formula  space group  theory  second-order elastic constant C33 [GPa]  second-order elastic constant C44 [GPa]  Poisson's ratio from the Hill-averaged bulk and shear moduli  polycrystalline longitudinal sound velocity [km/s]  polycrystalline shear wave velocity [km/s]  Debye temperature (elastic) [K]
SrMgPtGe2  I-4m2  HSE12  164.0  58.96  0.242  4.471  2.609  315.5
YNiSi  P4/nmm  DFT-PBEsol  155.4  55.50  0.273  5.656  3.159  405.3
ZrTa2Si2  No. 127  hybrid DFT (HSE06)  331.7  139.1  0.227  6.027  3.580  464.5
Ti2Si3C5  No. 119  DFT-PBEsol  326.6  70.67  0.314  9.385  4.883  724.5
Zn2TiPbO6  R3  PBE0+SOC  258.4  61.46  0.331  6.194  3.117  465.9
CuSnBiTe  No. 160  DFT-PBEsol  82.99  11.67  0.339  3.135  1.548  165.5
HfMoN2  P312  DFT-PBEsol  744.2  245.4  0.247  6.956  4.033  604.9
CdMg4O5  No. 119  DFT (r2SCAN)  146.0  60.50  0.353  6.772  3.228  463.7